{"formula": "F6LiRbZr", "sg": "No. 149", "xc": "r²SCAN", "V/N [Å³ per atom]": 17.2}